Simulation summary

Crystal  Space group  Theory  Density of states at the Fermi level [per eV per atom]
Pd$_4$BaSbAs$_2$  P4/mmm  r2SCAN  0.47
Pt  Im-3m  r2SCAN  0.89
RhLaSb  I4$_1$md  r2SCAN+rVV10  0.50
Zr4Co3Ru  Pmmm  r2SCAN  0.58